At the r2SCAN meta-GGA level, SnPO₃Cl₃ [P1̄] shows a mass that the first step gives off as O2 of 2.6 %.